Calculated properties

SevenNet-0 (machine-learned potential) gives Hf3NbN3 (space group R3m) a wavenumber of the lowest-lying optical phonon at the Brillouin zone centre (negative if imaginary) of 51.26 cm⁻¹.